DFT results

clean Ru(0001), band of the antisymmetric W-F stretch of F bonded to Ru and W (the higher in wavenumber of 2 such; one mode per cell) at the reacting site before the step WF5* → WF4* + F* (earlier: WF6 dissociates at its bond to F), 1.0 nm² cell / r2SCAN+rVV10 (remark: not checked against measurements) / IIR per cell (E ⊥ surface) 0.0 km/mol
α-cristobalite SiO2(101) with a surface NH2 density of 4.9 nm⁻², band of the Si-N stretch of NH2 bonded to Si (one mode per cell) at the reacting site before the step N-H* + SiMe3(NMe2) → N-SiMe3* + HNMe2, 1.6 nm² cell / DFT-PBEsol (remark: not checked against measurements; one of several forms of this termination; rough, from few k-points) / integrated IR absorption intensity per cell, summed over both in-plane polarisations 38 km/mol
Si0.5Ge0.5(100), with OH on each dimer's Si and H on its Ge, on alternate sides of the row, band of the antisymmetric Mo-O stretch of O bonded to Mo (one mode per cell) at the reacting site after the step O-H* + MoO2Cl2 → O-MoO2Cl* + HCl, 1.2 nm² cell / rev-vdW-DF2 (remark: not checked against measurements; one random arrangement of the alloy; the product may have lower forms) / IIR per cell (E ⊥ surface) 1.7 km/mol
Si(100)-2×1 saturated with one NH2 and one H per dimer (NH2 groups aligned on one side of the row), band of the wag of NH2 bonded to Si (2 modes per cell) at the reacting site before the step N-H* + Hf(NEtMe)4 → N-Hf(NEtMe)3* + HNEtMe, 1.2 nm² cell / rev-vdW-DF2 (remark: not checked against measurements) / IIR per cell (E ⊥ surface) 97 km/mol